Calculated properties

Q: What does rev-vdW-DF2 give for TiBr₄ (titanium(IV) bromide) (#205)?
A: The d_min(Br-Ti) is 2.329 angstrom.